DFT results

4H-SiC (#186), vanadium dopant on a Si site, 4H polytype, charge -1, spin 1, on the quasi-cubic site of Si, about C3v symmetry, nucleus: C with 4 Si at 1.90 to 1.91 Å, 3.06 Å from the atom with the most spin / PBEsol on HSE06 geometries / isotropic ¹³C hyperfine coupling constant -0.72 MHz / dipolar ¹³C hyperfine coupling constant T (A∥ = a_iso + 2T) 0.60 MHz / Voronoi spin population of the atom 0.000 electrons
diamond (C), substitutional O atom complexed with a substitutional B atom, charge 0, spin 1/2, about Cs symmetry, nucleus: C with 4 C at 1.48 to 1.55 Å, 1.48 Å from the atom with the most spin / PBEsol on HSE06 geometries / isotropic ¹³C hyperfine coupling constant -20.3 MHz / dipolar ¹³C hyperfine coupling constant T (A∥ = a_iso + 2T) 1.22 MHz / Voronoi spin population of the atom 0.004 electrons